Computed values

formula; symmetry; theory; average volume per atom [Å^3/atom]
PtAl5; #123; GGA-PBEsol; 15.6